Computed values

crystal & symmetry & case & method & remark & result \\
\hline
reaction Co(tmeda)(C2H5)Cl* → Co(tmeda)Cl* + C2H5* on Al/Co-terminated CoAl(110) & - & tmeda: tetramethylethylenediamine & r2SCAN+rVV10//rev-vdW-DF2 & this method puts whole depositions too far uphill; the energy of spin polarization is rev-vdW-DF2's; the program warned about an electronic state; the slab's lower magnetic state isn't used & reaction energy (each species adsorbed separately) -1.02 eV \\
gaseous N2H2 & - & name: diazene & binary-encounter-Bethe (BEB) theory on Hartree-Fock orbitals with an ωB97M-V threshold & not checked against measurements & electron energy at the peak of the ionization cross section 86 eV \\
methylated amorphous SiO2 with 2.8 Si-CH3/nm² and 1.4 OH/nm² (model of SiOCH) & - & reaction Ru(acac)2(CO)2 → Ru(acac)2(CO)* + CO (Ru(acac)2(CO)2 = bis(acetylacetonato)dicarbonylruthenium) at a full inhibitor layer of (dimethylamino)trimethylsilane (bound by SiMe3(NMe2) + H* → SiC3H9* + C2H7N; 0.7 per nm²), in-plane cell area 1.45 nm², pressure of the gas 10 Pa & transition-state theory on rev-vdW-DF2//r2SCAN+rVV10 & not checked against measurements; one patch of a glass that a learned potential made; the slab may have a lower form; with estimated vibrations & log10 of the net rate per site in s⁻¹, ignoring competing reactions (150 °C) -20.0; log10 of the net rate per site in s⁻¹, ignoring competing reactions (250 °C) -16.8; log10 of the net rate per site in s⁻¹, ignoring competing reactions (350 °C) -14.6 \\
Si on Hf's site near the interface of HfO2 on Si(001) & - & 4.1 Å into the amorphous HfO2 from interface 2, the lower (001) face of Si against HfO2, at a site bonded to 7 O, Fermi level at the VBM of Si, against Si and hcp Hf & r²SCAN & one site in one model; not converged with the cell's size; not checked against measurements & formation energy (charge 0) 3.61 eV \\
monoclinic HfO2(010) between TiN(001) electrodes with 3.7 more O per nm² & - & C on O's site (2.2 Å into the monoclinic HfO2(010) from the electrode's outer plane; nearest its centre are C at 0.0 Å, Ti at 1.9 Å and Hf at 2.2 Å) in a stack & PBEsol on r2SCAN geometries & atoms' shifts narrowly missed their lab check; one small model of the interface & initial-state Ti 2p binding-energy shift caused by the defect (one atom 1.9 Å from the defect's centre) -1.03 eV; initial-state Hf 4f binding-energy shift caused by the defect (one atom 2.2 Å from the defect's centre) -0.22 eV; initial-state Hf 4f binding-energy shift caused by the defect (one atom 2.3 Å from the defect's centre) -0.33 eV; initial-state Hf 4f binding-energy shift caused by the defect (one atom 2.4 Å from the defect's centre) -0.13 eV; initial-state O 1s binding-energy shift caused by the defect (one atom 2.7 Å from the defect's centre, the lower in value of 2 sorts there) -0.17 eV; initial-state O 1s binding-energy shift caused by the defect (one atom 2.7 Å from the defect's centre, the higher in value of 2 sorts there) -0.04 eV \\
Mo & Im-3m & unsupported (111) film with a thickness of 0.46 nm, made, 5 monolayers & r²SCAN & - & relaxed interlayer spacing (layers 1 and 2 from the top) 0.708 Å; relaxed interlayer spacing (layers 2 and 3 from the top) 0.845 Å; relaxed interlayer spacing (layers 3 and 4 from the top) 0.845 Å \\
amorphous InGaZnO4 (cooled at 270 K/ps) & - & O atom (bonded to 2 In, 1 Ga and 1 Zn; 3.31 Å from the defect) at an O vacancy (charge 0; the missing O was bonded to 1 In and 2 Ga; nearest metals Ga at 1.7 Å, In at 2.0 Å, Ga at 2.1 Å, Ga at 3.0 Å and Zn at 3.3 Å) & r²SCAN & not checked against measurements; a learned potential made the glass; with the core hole its sign may differ & initial-state O 1s binding-energy shift (relative to its element's mean in the defect-free film) 0.30 eV; initial-state O 1s binding-energy shift (relative to the same atom without the defect) -0.06 eV \\
3C-SiC & - & H–H defect pair (H_i–H_i), most stable geometry for each charge state & DD-r2SCAN & not checked against measurements & relaxation volume (charge 0) 8.2 Å³; slope of the formation energy with tensile biaxial strain in the (001) plane (charge 0, minimum over orientations) -168 meV/%; slope of the formation energy with tensile biaxial strain in the (001) plane (charge 0, maximum over orientations) -150 meV/%; slope of the formation energy with tensile strain under uniaxial stress along [110] (charge 0, minimum over orientations) -131 meV/%; slope of the formation energy with tensile strain under uniaxial stress along [110] (charge 0, maximum over orientations) -47 meV/% \\
the reaction 1/2 IrAl(s) + Al(C2H5)3(g) → 1/2 IrAl3(s) + 9/4 C(s) + 15/4 CH4(g) & - & - & r2SCAN+rVV10//rev-vdW-DF2 & this method missed its lab check, putting depositions too far uphill & electronic reaction energy -2.70 eV; reaction free energy with each gas at 1 bar (200 °C) -4.21 eV; reaction free energy with each gas at 1 bar (300 °C) -4.49 eV; reaction free energy with each gas at 1 bar (400 °C) -4.76 eV \\
clean (111) surface of copper & - & (cyclopentadienyl)tris(dimethylamido)hafnium adsorbed on a full inhibitor layer of pyridine (bound by pyridine → C5H4N* + ½ H2; 4.7 per nm²), in-plane cell area 1.48 nm² & transition-state theory on optB88-vdW//r2SCAN+rVV10 & not checked against measurements; with estimated vibrations & log10 of the rate constant of molecular desorption in s⁻¹ (150 °C) 10.7; log10 of the rate constant of molecular desorption in s⁻¹ (250 °C) 12.3 \\
Si(100)-(2×1) with one Cl on each dimer atom and adsorbed HF & - & molecularly adsorbed at 0.85 per nm² & RPBE-D3//r2SCAN+rVV10 & not checked against measurements & adsorption energy (negative if bound) -0.07 eV \\
O vacancy near the interface of orthorhombic Hf0.5Zr0.5O2(100) on amorphous SiO2 & - & 5.0 Å into the amorphous SiO2 from interface 1, total charge +1, reaction: Si-H-Si → Si-Si + H on a nearby anion & r2SCAN + harmonic transition-state theory & one path at one site in one model; the end differs between HSE06 and r2SCAN; only H's modes are counted; no tunnelling; not checked against measurements & kinetic isotope effect on the reverse rate, hydrogen over deuterium (at 125 °C) 4.0; kinetic isotope effect on the reverse rate, hydrogen over deuterium (at 400 °C) 2.4 \\
I⁺ fragment ion production via e⁻ + NiI(NH2) → Ni(NH2) + I⁺ + 2e⁻ in the gas phase & - & - & B2GP-PLYP-D3(BJ)//ωB97X-D3(BJ) & not checked against measurements; includes a large, rough spin-orbit shift; spin-contaminated; an electronic state is unsure & thermochemical threshold energy at 0 K 13.73 eV \\
initially unpassivated aluminum (111) surface with sulfur adsorbed to an areal density of 7.3 atoms/nm² & - & reaction S(g) → S(surface), 0.83 nm² slab cell & RPBE//r2SCAN+rVV10 & r2SCAN+rVV10 missed its lab check; a rebuilt layer, which a real surface needn't reach & mean reaction energy (from zero up to this coverage) -4.38 eV \\
gas-phase silylation reaction SiH3I + SiH4 → Si2H6 + HI & - & - & r2SCAN-D4//ωB97X-D3(BJ) & not checked against measurements & reaction enthalpy at 298 K 73.4 kJ/mol \\
amorphous In-Ga-Zn oxide (In:Ga:Zn = 3:1:1) & - & O atom (bonded to 2 In and 2 Zn; 3.61 Å from the defect) at an O vacancy holding two H (charge +2; as one H on metal and a hydroxyl; the missing O was bonded to 1 In and 3 Zn; nearest metals In at 2.0 Å, Zn at 2.1 Å, Zn at 2.3 Å, Zn at 2.8 Å and Zn at 3.1 Å) & HSE06 on r2SCAN geometries & such values missed their lab check; a learned potential made the glass & quadrupole coupling C_Q of ¹⁷O -1.46 MHz \\
Cl_O in amorphous Ga-Zn oxide (Ga:Zn = 1:1) & - & O site, pre-defect bonds 1.83/1.84 Å to Ga and 1.98 Å to Zn, E_F = E_C, vs. ½Cl2 and ½O2 & HISS & a learned potential made the glass; not checked against measurements; one site in one model; the ion has left its site, so it's more like an interstitial near a neutral vacancy & formation energy (charge -1) 2.70 eV \\
superlattice of alternating rutile TiO2 and SiO2 layers in the (110) orientation & - & 2 and 1 cation planes in turn, stress-free, space group Cmmm, the ideal rutile cell's axes a ≤ b & DFT-LDA & not checked against measurements; functionals give different space groups & lattice constant a 4.449 Å; lattice constant b 4.449 Å; lattice constant c 2.833 Å; volume per formula unit 28.03 Å³; largest deviation of a cell angle from 90° 0.2 degrees \\
α-Al2O3 & R-3c & interstitial Cu (Cu_i), most stable geometry for each charge state & HSE & not checked against measurements & relaxation volume (charge +3, Fermi level at the valence band top) 14.3 Å³; relaxation volume (charge +3, Fermi level at the conduction band bottom) 38.9 Å³ \\
gaseous FeOBr & - & name: bromooxoiron & ωB97M-V//ωB97X-D3(BJ) & spin-contaminated & Br 4p share of the orbital emptied by vertical ionization 89 %; Fe 3d share of the orbital emptied by vertical ionization 7 %; root-mean-square radius of the orbital emptied by vertical ionization 1.5 Å \\
Ag + In system (two neutral atoms in free space) & - & pair energy minus the sum of the isolated-atom energies, lowest state found & scalar-relativistic ωB97M-V & not checked against measurements & interaction energy (1.4 Å apart) 47.47 eV; interaction energy (1.5 Å apart) 30.49 eV; interaction energy (1.6 Å apart) 19.36 eV; interaction energy (1.8 Å apart) 7.127 eV; interaction energy (2 Å apart) 1.829 eV; interaction energy (2.2 Å apart) -0.463 eV \\
gas-phase dissociative electron attachment e⁻ + MoCp2Br2 → MoCp2Br⁻ + Br & - & - & PBE0-D3(BJ)//ωB97X-D3(BJ) & not checked against measurements & thermochemical threshold energy at 0 K 1.27 eV \\
gaseous CrCl3 & - & name: chromium trichloride & binary-encounter-Bethe (BEB) theory on Hartree-Fock orbitals with an ωB97M-V threshold & not checked against measurements; its ionization threshold is unsure; Hartree-Fock's electronic state may differ from DFT's & peak total electron-impact ionization cross section 11.6 Å²; electron energy at the peak of the ionization cross section 74 eV \\
Cu2O(100) with a bridging OH density of 5.6 nm⁻², as a model of the native oxide on Cu & - & bis(ethylcyclopentadienyl)ruthenium adsorbed on a full inhibitor layer of acetic acid (bound by AcOH + OH* → C2H3O2* + H2O; 5.6 per nm²), in-plane cell area 1.43 nm² & transition-state theory on optB88-vdW//r2SCAN+rVV10 & not checked against measurements; with estimated vibrations & log10 of the rate constant of molecular desorption in s⁻¹ (150 °C) 10.0; log10 of the rate constant of molecular desorption in s⁻¹ (250 °C) 11.6; log10 of the rate constant of molecular desorption in s⁻¹ (350 °C) 12.6 \\
single Ni atom on freestanding graphene containing a 21.8° tilt grain boundary composed of 5-7 rings & - & - & RPBE on r2SCAN+rVV10 geometries & the same calculation in r2SCAN+rVV10 missed its lab check & binding energy (at its deepest site, against the free atom, positive if bound) 0.99 eV; energy relative to the free atom (at the transition state for passing through) 2.65 eV; energy relative to an adatom on the pristine sheet (at its deepest site) -0.23 eV; energy relative to an adatom on the pristine sheet (at the transition state for passing through) 3.40 eV \\
gas-phase dissociation ZrMe4⁻ → ZrMe3 + CH3⁻ & - & - & ωB97M-V//ωB97X-D3(BJ) & not checked against measurements & dissociation energy at 0 K 3.24 eV \\
aqueous cleavage of the Si-O bond of Si(OH)2-O in the ring Si(OH)2O(Si(OH)2O)3 (a cluster model of SiO2) by water & - & 3 additional explicit water molecules, pure water, associative mechanism & ωB97M-V/SMD//B3LYP-D4 & this method missed its lab check & electronic energy of the reactant complex relative to the separated reactants -64.0 kJ/mol; electronic energy of the first transition state relative to the separated reactants (Si-O forms) -19.4 kJ/mol; electronic energy of the first intermediate relative to the separated reactants (adduct) -25.4 kJ/mol; electronic energy of the second transition state relative to the separated reactants (H transfer) 6.4 kJ/mol; electronic energy of the second intermediate relative to the separated reactants (adduct) 1.6 kJ/mol; electronic energy of the third transition state relative to the separated reactants (H transfer) 17.3 kJ/mol \\
aqueous hydrolysis of Si(OCH2CH3)3-OCH2CH3 at the Si–O linkage & - & microsolvated by 3 additional waters, in pure water, direct adduct-free channel, not the lowest channel located & r2SCAN-D4/SMD//B3LYP-D4 & this method missed its lab check & Gibbs energy barrier at 25 °C (largest rise from the reactants or any minimum reached first) 86.6 kJ/mol \\
one N atom replacing O in a W(110)/m-HfO2(010)/W(110) heterostructure enriched in O by 5.6 atoms/nm² & - & in the m-HfO2 dielectric, 9.0 Å from the terminating plane of the electrode at interface 1, first shell of 3 Hf, density per area 9.4×10¹³ cm⁻² & LAK & one site in one model; the defect moves or rebonds away from this site & charge state at the electrode's Fermi level -1 e; number of Bader electrons that the electrode gains from the defect -0.43; Bader charge of the N atom -1.72 e \\
the Ru vacancy on hcp Ru(10-12) & - & in a larger cell of 128 sites, ideal cut, lowest-energy termination & r²SCAN & this method missed its lab check on pure metals' adatoms; uses lower magnetic states in which it wasn't relaxed; may include the magnetism of the slab's underside & migration barrier (along [010]) 1.14 eV; migration barrier (across [010]) 2.32 eV \\
the gas-phase ligand exchange TaF5 + Si2H6 → TaHF4 + SiH3SiH2F & - & - & PBE0-D3(BJ)//ωB97X-D3(BJ) & not checked against measurements & reaction enthalpy at 298 K 57.4 kJ/mol \\
clean TiN(100) & - & Si atom (bonded to N and 3 C) of intact adsorbed trimethyl(pyrrolidino)silane, 0.86 nm⁻² coverage & r2SCAN on r2SCAN+rVV10 geometries & the hole is probably overscreened in this small cell & Bader charge of Si (with the core hole, counting its charge) 2.03 e; adsorbate's gain of Bader electrons with the core hole (which overstates the charge transfer) 0.52 \\